Computed values

[PBEsol+DMFT] NiRu2PtGe4 [Pm]: maximum PM-phase persistent d-shell moment = 0.099 μB, largest instantaneous d-electron local moment = 1.464 μB, quasiparticle mass enhancement = 1.160
[r2SCAN] Pd5PbAs [P4/mmm], -1.6% biaxial strain in the (001) plane: a-axis lattice constant = 3.978 Å, c-axis length = 7.351 Å, ρ = 11.62 g/cc, average nearest-neighbour interatomic distance = 2.585 Å, shortest As nearest-neighbour distance = 2.495 Å, longest As bond length in the first coordination shell = 2.495 Å
[r2SCAN+D3(BJ)] SbOI3 [C2/m]: density of states N(E) averaged over approximately E_F ± 0.2 eV = 0.425 states/eV per atom
[PET-MAD-S 1.6 (machine-learned potential)] Hf8Zn [I4/mmm], at 2 GPa: cell volume per atom = 20.8 Å3/atom